Computed values

compound, space group, theory, heat of formation [eV per atom]
ZrWGe2Si2, Amm2, GGA-PBE, -0.21